Calculations on the reaction Ru(EtCp)2(g) + 28 O3(g) → Ru(s) + 14 CO2(g) + 9 H2(g) + 28 O2(g) with RPBE//rev-vdW-DF2 (remark: this method missed its lab check, putting depositions too far uphill) yield an electronic contribution to the reaction energy of -95.27 eV, a Gibbs free energy change at 200 °C for gaseous reactants and products each at 1 bar of -110.70 eV, a Gibbs free energy change at 300 °C for gaseous reactants and products each at 1 bar of -113.69 eV and a Gibbs free energy change at 400 °C for gaseous reactants and products each at 1 bar of -116.64 eV.

With ωB97M-V/SMD//B3LYP-D4, we obtain for the third transition state in the aqueous cleavage of the Si-N bond of Si(NH2)2F-NHSiH3 (a cluster model of silicon nitride) by F⁻ (3 further explicit waters, etchant at 1 mol/L, associative path; at this point: Si-F forms) a Wiberg bond order between the central Si and the leaving N of 0.68, a central Si atomic charge (IAO) of 1.80 e, an IAO atomic charge on the departing N atom of -1.20 e and a Wiberg bond order of the Si–F bond being formed of 0.19.

Calculations on the reaction MoO2Cl* + H2 → MoHOCl(OH)* on NH2/NH3-terminated AlN(0001) (75%/25% of top-layer Al sites) after N-H* + MoO2Cl2 → N-MoO2Cl* + HCl (1.00 nm² supercell, gas pressure 10 Pa) with transition-state theory on optB88-vdW//r2SCAN+rVV10 (remark: not checked against measurements; the polar slab has an unscreened field; the precursor's own reaction is doubtful; the product can fall back, so it assumes a further step that takes 1 s; the reference surface relaxed to a lower form; with estimated vibrations) yield a log10 of net reaction events per site per second at 150 °C, disregarding competing reactions of -23.4, a log10 of net reaction events per site per second at 250 °C, disregarding competing reactions of -21.3, a log10 of net reaction events per site per second at 350 °C, disregarding competing reactions of -19.9 and a log10 of net reaction events per site per second at 450 °C, disregarding competing reactions of -18.9.

Calculations on an In atom (bonded to 6 O; 3.42 Å from the defect) at interstitial H (charge -1; as H on metal; nearest metals Ga at 1.6 Å, In at 2.2 Å, Zn at 3.2 Å, Zn at 3.3 Å and Zn at 3.3 Å) in a-InGaZnO (In:Ga:Zn = 3:1:2) with r2SCAN (remark: not checked against measurements; a learned potential made the glass; usually not the lowest form at this charge; without the cell's charged background, about 0.2 eV higher per unit of positive charge; with the core hole its sign may differ) yield an initial-state In 1s binding energy relative to the average for indium in the defect-free film of 0.00 eV and a ΔEB(In 1s, initial state) with respect to the same site in the defect-free cell of 0.09 eV.

With harmonic transition-state theory on rev-vdW-DF2, we obtain for the reaction NH* + O* → OH* + N* on Si-terminated CoSi2(111) (remark: this method missed its lab check on barriers) a lg(kf/s⁻¹) at 200 °C, site-normalised, unit coverages of 8.0, a lg(kf/s⁻¹) at 300 °C, site-normalised, unit coverages of 8.9 and a lg(kf/s⁻¹) at 400 °C, site-normalised, unit coverages of 9.5.

Calculations on the reaction CuCl* → Cu* + Cl* on Al-terminated θ-CuAl2(001) precovered with 15.7 Al per nm² (simulation cell of 1.46 nm² in the surface plane) with harmonic transition-state theory on r2SCAN+rVV10//rev-vdW-DF2 (remark: the same calculation in rev-vdW-DF2 missed its lab check on clean surfaces' barriers; the surface itself rearranges; an adsorbed state may be short-lived) yield a log₁₀(k_−1/s⁻¹), reverse step, per site with θ = 1 for each reacting adsorbate, T = 300 °C of 8.0.

With rev-vdW-DF2, we obtain for CNH2 adsorbed on the (10-12) facet of TaSi2 with Si as the terminating layer (remark: the surface itself rearranges) a d(C_ads–Si_surf), shortest of 1.85 angstrom, a d(C_ads–Ta_surf), shortest of 2.17 angstrom, a d(N_ads–Ta_surf), shortest of 2.33 angstrom, a carbon–nitrogen bond length in the adsorbate of 1.41 angstrom and a nitrogen–hydrogen bond length in the adsorbate of 1.02 angstrom.

Calculations on the first transition state in the aqueous cleavage of the Si-O bond of Si(CH3)2(CH2OC(O)(C(CH3)(=CH2)))-OCH2CH3 by OH⁻ (3 further explicit waters, etchant at 1 mol/L, associative path; at this point: Si-O forms and H transfer) with B3LYP-D4/C-PCM yield an internuclear distance of the scissile Si–O bond to the leaving group of 1.739 angstrom, an absolute value of the imaginary frequency of 812 cm-1, an incipient Si–O bond length of 2.328 angstrom and an attack angle relative to the bond to the leaving group of 175 deg.

With r2SCAN+rVV10, we obtain for Te(tBu)2 adsorbed on bare Cu(111) (molecular adsorbate, areal density 0.67 nm⁻²) a deformation energy of the substrate of 0.07 eV, an adsorbate contribution to the deformation energy of 0.13 eV, an interaction energy between the deformed adsorbate and the deformed surface of -1.86 eV and a nonlocal correlation contribution to the adsorption energy (dispersion) of -0.74 eV.

With r2SCAN, we obtain for an ordered alloy with Si on 1 of 8 Ga sites in GaAs [F-43m] (neutral Ga7SiAs8 cell of symmetry F-43m, in tension along [111], other stresses relaxed) a lateral strain ε_lat normal to the plane containing the load axis and [1-10] at 15% longitudinal tensile strain of -2.1 %, a lateral strain ε_lat normal to the plane containing the load axis and [1-10] at 17.5% longitudinal tensile strain of -2.2 %, a lateral strain ε_lat normal to the plane containing the load axis and [1-10] at 18.8% longitudinal tensile strain of -2.2 % and a lateral strain ε_lat normal to the plane containing the load axis and [1-10] at 20% longitudinal tensile strain of -2.2 %.

With RPBE ΔSCF on r2SCAN+rVV10 geometries, we obtain for a C atom (in C10H28N5Ta; bonded to 3 H and N; one of 9 alike) of reacted Ta(NMe2)5 (split into C10H28N5Ta (on Ir and O) and 2 × H (on Ir)) on Ir(111), with a quarter layer of O in fcc hollows (2×2) (coverage 0.98 per nm²) (remark: its lab check passed, but had no case like this; other products may be lower) a C 1s binding energy (referenced to the Fermi level, calibrated to one measured line) of 285.64 eV.

Calculations on Si(100)-p(2×2) + 5.1 Cl/nm², adsorbed on the bare buckled-dimer surface (lateral cell area of 1.18 nm²) with HSE06//r2SCAN+rVV10 (remark: r2SCAN+rVV10 missed its lab check on level shifts) yield a highest occupied energy level of the slab with respect to vacuum of -6.25 eV and a lowest empty electronic level of the slab, measured from vacuum of -4.86 eV.

Calculations on the reaction Ti(N(CH3)2)4* → Ti(CH3NCH2)(N(CH3)2)3* + H* on Si-terminated TiSi(210) (axes b < c < a) with harmonic transition-state theory on optB88-vdW//rev-vdW-DF2 (remark: the same calculation in rev-vdW-DF2 missed its lab check on barriers) yield a log10 of the forward rate constant in s⁻¹ at 200 °C of 6.1, a log10 of the forward rate constant in s⁻¹ at 300 °C of 7.3, a log10 of the forward rate constant in s⁻¹ at 400 °C of 8.1, a log₁₀(k_−1/s⁻¹), reverse step, per site with θ = 1 for each reacting adsorbate, T = 300 °C of 9.7 and a log10 of the reactive sticking coefficient at 300 °C of 0.0.

Calculations on an isolated system of one neutral zirconium atom and one neutral lanthanum atom (pair energy minus the sum of the isolated-atom energies, lowest state found) with scalar-relativistic MP2 (remark: not checked against measurements) yield an interatomic potential energy U(r) at r = 0.8 Å of 632.4 eV, an interatomic potential energy U(r) at r = 0.9 Å of 403.4 eV, an interatomic potential energy U(r) at r = 1 Å of 265.3 eV, an interatomic potential energy U(r) at r = 1.1 Å of 176.1 eV, an interatomic potential energy U(r) at r = 1.2 Å of 117.0 eV and an interatomic potential energy U(r) at r = 1.3 Å of 77.87 eV.

With r2SCAN, we obtain for an oxygen vacancy close to the Si(001)–SiO2 interface in structural model 2 (depth 5.2 Å in a-SiO2 from interface 1, site with 2 Si bonds, Fermi level at the Si valence-band maximum, referenced to O2 molecules) (remark: one site in one model; not checked against measurements) an E_f (q = +2) of 7.67 eV, an E_f (q = +1) of 7.85 eV and an E_f (q = 0) of 5.92 eV.

With ωB97M-V//ωB97X-D3(BJ), we obtain for gas-phase AlCl2⁺ production via e⁻ + AlCl2(NiPr2) → AlCl2⁺ + NiPr2 + 2e⁻ (remark: not checked against measurements) an Eth (thermochemical, 0 K) of 11.74 eV.

With ωB97M-V//ωB97X-D3(BJ), we obtain for gaseous Si(O)MeCl (name: chloro(methyl)oxosilicon) an O 2p character of the orbital vacated on vertical ionization of 83 %, a Cl 3p character of the orbital vacated on vertical ionization of 6 %, a C 2p character of the orbital vacated on vertical ionization of 4 % and a r_rms of the orbital vacated on vertical ionisation of 1.3 angstrom.

With r2SCAN, we obtain for an O atom (bonded to 1 Ga and 3 Zn; 3.66 Å from the defect) at interstitial H (charge +1; as a hydroxyl; nearest metals Zn at 2.5 Å, Zn at 2.5 Å, Zn at 2.5 Å, Zn at 2.9 Å and Ga at 2.9 Å) in amorphous GaZnO_x (Ga/Zn = 1/2) (remark: not checked against measurements; a learned potential made the glass; without the cell's charged background, about 0.2 eV higher per unit of positive charge; with the core hole its sign may differ) an initial-state O 1s binding energy relative to the average for oxygen in the defect-free film of 0.71 eV and a ΔEB(O 1s, initial state) with respect to the same site in the defect-free cell of 0.03 eV.

With harmonic transition-state theory on rev-vdW-DF2, we obtain for SiH2Cl2* → SiHCl2* + H* on Co-precovered Co/Si-terminated CoSi(100) (20.5 Co/nm²) (simulation cell of 1.17 nm² in the surface plane) (remark: this method missed its lab check on clean surfaces' barriers; it may split as it lands; the saddle is mainly another motion than the bond's breaking; further bonds break past the saddle) a log10 of the forward rate constant in s⁻¹ at 200 °C of 11.6, a log10 of the forward rate constant in s⁻¹ at 300 °C of 11.7 and a log10 of the forward rate constant in s⁻¹ at 400 °C of 11.8.

With DD-RSH-CAM, we obtain for a substitutional Ag impurity at the C site in 4H-silicon carbide (Wyckoff 2b site, 4-fold coordinated by Si, mean neighbour distance 1.88 Å) (remark: a further charge may be stable) a maximum stable charge state of 3 e and a minimum stable charge state of -1 e.

Calculations on the reaction [C5HF6O2]* + MoCl5 → Cl* + [C5HF6O2]MoCl4* at a full inhibitor layer of hexafluoroacetylacetone (enol) (bound by Hhfac + OH* → C5HO2F6* + H2O; 2.7 per nm²) on amorphous Al2O3 surface with an OH density of 7.2 nm⁻² (1.11 nm² supercell, gas pressure 10 Pa) with transition-state theory on HSE06-D3(BJ)//r2SCAN+rVV10 (remark: not checked against measurements; from a constrained structure, not a true saddle; one patch of a glass that a learned potential made; the slab has a lower form; with estimated vibrations) yield a decadic logarithm of the rate coefficient in s⁻¹ for reaction out of the adsorbed state at 400 °C of -20.0.

With PBE0-D3(BJ), we obtain for the gas-phase reaction Zn(acac)2(NCMe) → Zn(acac)2 + MeCN (NCMe: acetonitrile, acac: acetylacetonato) (remark: a ligand is only loosely held) a d(Zn-N) to the leaving ligand in the reactant of 4.992 angstrom, a Wiberg-Mayer bond order to the leaving group (total) of 0.00, a Bader fragment charge of the leaving ligand before dissociation of -0.01 e and an electronic dissociation energy with fragments kept at their geometries in the reactant of 29 kJ/mol.

Calculations on the antiphase boundary on (110) in indium arsenide (InAs) [F-43m] (translated parallel to the fault from the ideal position, 10×10²⁰ conduction electrons per cm³) with HSE06 on r2SCAN geometries (remark: not checked against measurements; the cell has little or no gap) yield a planar fault energy of 407 mJ/m².

With PBEsol, we obtain for the band of the O-H stretch of weakly hydrogen-bonded OH bonded to Si (2 modes per cell) at the reacting site before the step O-H* + SiMe2(NMe2)2 → O-SiMe2(NMe2)* + HNMe2 on α-cristobalite SiO2(101) with 4.9 single silanols per nm² (1.6 nm² cell) (remark: not checked against measurements) an out-of-plane IR intensity per cell of 28 km/mol.